Within r2SCAN, the (100) surface plane of rammelsbergite (NiAs2) [Pnnm, no. 58] (As termination above Ni) is found to have an outward relaxation of surface As atoms relative to the slab center of -0.07 Å.
Within r2SCAN+U+rVV10, the (001) surface of C6H12N2NiO6 [P21] (ending in H over OH2 (out of CONH3), C (out of CH), COH, H (out of CH), CNH (out of CONH3) and O) is found to have an outward relaxation of surface H atoms relative to the slab center of -3.81 Å.
Within r2SCAN, Heusler ScNi2Ga (111) (a half layer of Sc termination above Ni) is found to have an outward relaxation of surface Sc atoms relative to the slab center of -0.03 Å.
BaPt2O6 (10-12) [P-31m, no. 162] (O termination above Pt) was studied in r2SCAN, where its outward relaxation of surface O atoms relative to the slab center equals -0.35 Å.
The (10-11) surface of YF3 [P-3c1] (ending in F over half a plane of F, half a plane of F and Y) was studied in r2SCAN, where its outward relaxation of surface F atoms relative to the slab center equals 0.09 Å.
Within r2SCAN, ZnO (21-30) [P63mc, no. 186] (ZnO termination above Zn2O2) is found to have an outward relaxation of surface Zn atoms relative to the slab center of -0.30 Å and an outward relaxation of surface O atoms relative to the slab center of 0.02 Å.
Within r2SCAN, Al(IO3)3 (11-20) [P63, no. 173] (O termination above IO, a half layer of O, O, 2 I, a half layer of O, O, O and O) is found to have an outward relaxation of surface O atoms relative to the slab center of -1.32 Å.
CaSn2F6 (011) [P-1, no. 2] (SnF termination above F, F and CaF) was studied in r2SCAN+rVV10, where its outward relaxation of surface Sn atoms relative to the slab center equals 0.08 Å and its outward relaxation of surface F atoms relative to the slab center equals -0.09 Å.
Within r2SCAN, BaGe3 (10-10) [P63/mmc, no. 194] (Ba termination above Ge) is found to have an outward relaxation of surface Ba atoms relative to the slab center of -0.17 Å.
Within r2SCAN, V3Al2C (110) [P4132, no. 213] (2 V termination above 2 Al) is found to have an outward relaxation of surface V atoms relative to the slab center of -0.22 Å.
Within r2SCAN, NdNiAl (10-10) [P-62m, no. 189] (Nd termination above Ni) is found to have an outward relaxation of surface Nd atoms relative to the slab center of -0.12 Å.
MgCu2-type YNi2 (311) (a half layer of Ni termination above Y) was studied in r2SCAN, where its outward relaxation of surface Ni atoms relative to the slab center equals -0.34 Å.
ScMgCo4 (110) [F-43m, no. 216] (a half layer of Co termination above ScMgCo2) was studied in r2SCAN, where its outward relaxation of surface Co atoms relative to the slab center equals -0.18 Å.
Within r2SCAN, layered perovskite Sr2TiO4 (001) (O termination above Sr) is found to have an outward relaxation of surface O atoms relative to the slab center of -0.02 Å.
Within r2SCAN+rVV10, TlSn2Br5 (001) [I4/mcm, no. 140] (a half layer of Tl termination above 2 Br) is found to have an outward relaxation of surface Tl atoms relative to the slab center of -0.41 Å.
The (110) surface of Ca2Pd2Ga [C2/c] (ending in Ca over Pd) was studied in r2SCAN, where its outward relaxation of surface Ca atoms relative to the slab center equals -0.19 Å.
Within r2SCAN, Gd5Fe2B6 (0001) [R-3m, no. 166] (a half layer of Gd termination above 2 Gd) is found to have an outward relaxation of surface Gd atoms relative to the slab center of -0.21 Å.
Within r2SCAN, the (0001) surface of sudburyite (PdSb) [P63/mmc] (ending in half a plane of Sb over Pd) is found to have an outward relaxation of surface Sb atoms relative to the slab center of -0.14 Å.
TbPtAl (101) [Pnma, no. 62] (TbPt termination above Tb) was studied in r2SCAN, where its outward relaxation of surface Pt atoms relative to the slab center equals -0.28 Å and its outward relaxation of surface Tb atoms relative to the slab center equals -0.08 Å.
Within r2SCAN, M'-YbTaO4 (001) (a half layer of O termination above O, YbTa, O and 2 O) is found to have an outward relaxation of surface O atoms relative to the slab center of -0.28 Å.
Within r2SCAN+rVV10, As2Se3 (0001) [P-3m1, no. 164] (Se termination above As) is found to have an outward relaxation of surface Se atoms relative to the slab center of 0.01 Å.
IrSiSe (100) [P21/c, no. 14] (Se termination above Ir) was studied in r2SCAN, where its outward relaxation of surface Se atoms relative to the slab center equals 0.08 Å.
The (110) surface of C15 HfFe2 [Fd-3m] (ending in half a plane of Fe over HfFe) was studied in r2SCAN, where its outward relaxation of surface Fe atoms relative to the slab center equals -0.14 Å.
Within r2SCAN+rVV10, Pr2Co2I (10-10) [P63/mmc, no. 194] (a half layer of Pr termination above Co2I) is found to have an outward relaxation of surface Pr atoms relative to the slab center of -0.08 Å.
Sr2Pd2Al (100) [Fdd2, no. 43] (a half layer of Al termination above Sr) was studied in r2SCAN, where its outward relaxation of surface Al atoms relative to the slab center equals -0.35 Å.
The (31-2) surface of Sn5TeSe4 [C2/m] (ending in Sn5TeSe4 over Sn5TeSe4) was studied in r2SCAN+rVV10, where its outward relaxation of surface Sn atoms relative to the slab center equals -0.19 Å, its outward relaxation of surface Se atoms relative to the slab center equals -0.21 Å and its outward relaxation of surface Te atoms relative to the slab center equals -0.04 Å.
Within r2SCAN, the (100) surface of Bi2CuSnS5 [Cmc21] (ending in Bi2CuSnS5 over Bi2CuSnS5) is found to have an outward relaxation of surface Sn atoms relative to the slab center of 0.11 Å, an outward relaxation of surface Bi atoms relative to the slab center of -0.11 Å and an outward relaxation of surface Cu atoms relative to the slab center of -0.58 Å.
The (001) surface of FeSbTe [P21/c] (ending in SbTe over 2 Fe) was studied in r2SCAN, where its outward relaxation of surface Te atoms relative to the slab center equals 0.20 Å and its outward relaxation of surface Sb atoms relative to the slab center equals 0.06 Å.
TiCuIn (001) [Cmcm, no. 63] (TiCuIn termination above TiCuIn) was studied in r2SCAN, where its outward relaxation of surface Ti atoms relative to the slab center equals -0.11 Å, its outward relaxation of surface Cu atoms relative to the slab center equals -0.11 Å and its outward relaxation of surface In atoms relative to the slab center equals 0.16 Å.
Within r2SCAN, CuZn2IrO6 (10-2) [P21/c, no. 14] (a half layer of Cu termination above O) is found to have an outward relaxation of surface Cu atoms relative to the slab center of -1.09 Å.
Within r2SCAN, infinite-layer SrCuO2 (001) (a half layer of CuO2 termination above Sr) is found to have an outward relaxation of surface Cu atoms relative to the slab center of -0.03 Å and an outward relaxation of surface O atoms relative to the slab center of -0.33 Å.
Within r2SCAN, KCuZrSe3 (011) [Cmcm, no. 63] (Cu termination above 2 Se) is found to have an outward relaxation of surface Cu atoms relative to the slab center of -0.28 Å.